First-principles data

Crystal, Space group, System, Method, Remark, DOS within ~0.2 eV of E_F [states/eV per atom]
BaSb2, No. 11, "uniaxially strained by +3% along [010], zero transverse strain", PBEsol, doubtful, 0.175